Simulation summary

tetragonal scheelite BiVO<sub>4</sub>, N<sub>O</sub>, under the most favorable growth conditions for the defect by r²SCAN with HSE06 band edges → formation energy with Fermi level at valence band top (charge +3) -1.13 eV, formation energy with Fermi level at valence band top (charge +2) 0.16 eV, formation energy with Fermi level at valence band top (charge 0) 3.35 eV, formation energy with Fermi level at valence band top (charge -1) 4.44 eV
Th<sub>2</sub>S<sub>5</sub> (thorium sulfide) (Pbcn, no. 60), H<sub>i</sub> by HSE06 → transition level above valence band (+1/-1) 1.97 eV, transition level below conduction band (+1/-1) 0.76 eV